Computed values

GFN1-xTB (tight binding) gives Ti2N (Cmcm) (remark: doubtful: it relaxed to a cell whose proportions differ from the given one's by over 8%; without LO-TO splitting) a highest phonon wavenumber at q = 0 (without LO–TO splitting) of 353 cm^-1.
DFT-r2SCAN gives RbO2Cl (Cmcm) (remark: without LO-TO splitting) a highest phonon wavenumber at q = 0 (without LO–TO splitting) of 829 cm^-1.
DFT-PBEsol predicts that Au2SnSb (R-3m) (remark: without LO-TO splitting) has a highest phonon wavenumber at q = 0 (without LO–TO splitting) of 119 cm^-1.
DFT-r2SCAN gives Ca4AsSbO (I4mm) (+1.6% biaxial strain in the (100) plane, other dimensions held) (remark: without LO-TO splitting) a highest phonon wavenumber at q = 0 (without LO–TO splitting) of 371 cm^-1.
DFT-r2SCAN predicts that Rb5HBr3F (Cm) (on the lattice of Cs5HBr3F) (remark: without LO-TO splitting) has a highest phonon wavenumber at q = 0 (without LO–TO splitting) of 489 cm^-1.
rVV10 predicts that HfZrTi2S8 (P3m1) (-2% uniaxial strain along [11-20]) (remark: without LO-TO splitting) has a highest phonon wavenumber at q = 0 (without LO–TO splitting) of 360 cm^-1.
r2SCAN+D3(BJ) gives WMo3Se8 (P-6m2) (remark: without LO-TO splitting) a highest phonon wavenumber at q = 0 (without LO–TO splitting) of 357 cm^-1.
DFT-r2SCAN predicts that Cd2GeTe4 (I-4) (on the lattice of Hg2GeTe4) (remark: without LO-TO splitting) has a highest phonon wavenumber at q = 0 (without LO–TO splitting) of 233 cm^-1.
r2SCAN+rVV10 gives PbSbO2F (P2_1/m) (remark: without LO-TO splitting) a highest phonon wavenumber at q = 0 (without LO–TO splitting) of 652 cm^-1.
DFT-PBEsol predicts that LiYPtSn (F-43m) (remark: without LO-TO splitting) has a highest phonon wavenumber at q = 0 (without LO–TO splitting) of 337 cm^-1.
r2SCAN+D3(BJ) predicts that CaC4O4 (I4_1/amd) (remark: without LO-TO splitting) has a highest phonon wavenumber at q = 0 (without LO–TO splitting) of 2285 cm^-1.
DFT-HSE06 predicts that K6Zn3O (C2/m) (remark: without LO-TO splitting) has a highest phonon wavenumber at q = 0 (without LO–TO splitting) of 271 cm^-1.